{"compound": "O_i defect in amorphous In-Zn oxide, cation ratio In:Zn = 2:1", "system": "charge -2, as an oxide ion, with O bonded to In at 2.06 Å, In at 2.13 Å, In at 2.20 Å", "method": "r²SCAN", "remark": "a learned potential made the glass", "harmonic frequency of the defect's highest localized mode with the host clamped [1/cm]": 572, "q_Bader of that O [e]": -1.26}
{"compound": "Al-doped m-ZrO₂ (P21/c), 6.25 cat% Al, with 1.56% compensating O vacancies", "system": "film constrained in plane to the (001) net of the polar phase, biaxially strained by +1%, own lowest-energy orientation, alloy modeled by one Zr₃₀Al₂O₆₃ SQS", "method": "HSE06 on r2SCAN+rVV10 geometries", "remark": "not checked against measurements", "calculated E_gap (counting any defect levels) [eV]": 5.30}